{"compound": "orthorhombic AlZnCu14", "space_group": "No. 38", "method": "r2SCAN meta-GGA", "average Cu Bader charge [e]": -0.11, "average Zn Bader charge [e]": -0.04, "average Al Bader charge [e]": 1.59}
{"compound": "orthorhombic Rh3Rb2S4", "space_group": "No. 69", "method": "r2SCAN shifted to the HSE06 gap", "calculated offset of the absorption onset above the band gap [eV]": 0.62, "direct absorption edge (α = 10 μm⁻¹) [eV]": 2.44, "direct optical absorption coefficient α at λ = 589 nm [per μm]": 2.4, "maximum theoretical PV efficiency for a 0.5-micrometer-thick absorber (direct absorption only) [%]": 13.5}
{"compound": "monoclinic Ni7Ta2", "space_group": "No. 12", "method": "r2SCAN meta-GGA", "Fermi-level DOS projected onto Ta 5d orbitals (per eV per Ta atom)": 0.52, "Fermi-level DOS projected onto Ni 3d orbitals (per eV per Ni atom)": 0.53}
{"compound": "monoclinic AgCsTe2", "space_group": "No. 12", "method": "r2SCAN+rVV10", "average Cs Bader charge [e]": 0.77, "average Ag Bader charge [e]": 0.08, "average Te Bader charge [e]": -0.43}